First-principles data

Mo2Hf2C3 (space group No. 160) by MACE-MPA-0 (machine-learned potential) (remark: without LO-TO splitting) -> ω_max(Γ) 584 cm⁻¹
NbSi7C3Ge5 (space group R3m) by PET-MAD-S 1.6 (machine-learned potential) -> C44 42.38 GPa, Voigt-Reuss-Hill Poisson ratio ν_VRH 0.295, speed of sound (longitudinal, polycrystalline) 6.509 km/s, transverse sound velocity vt of the polycrystalline aggregate 3.511 km/s, Debye temperature from elastic wave velocities 451.3 K